Simulation summary

compound & functional & remark & result \\
\hline
Ni3Si on Si(111), with segregated Sn & r²SCAN & - & interface energy per unit area 0.61 J m-2 \\
P63/mmc Zr(10-11) on C2/c Y2SiO5(11-1) & r2SCAN+rVV10 with HSE06 band edges & this method failed a lab check: a barrier's change between two metals on one substrate & Schottky barrier Φn 1.46 eV; Schottky barrier Φp 5.10 eV \\